DFT results

1. BeTe(110) (F-43m) covered by Ti2InN(0001) (P63/mmc): r2SCAN+rVV10 shortest distance across 2.43 Å, interface dipole 0.899 eV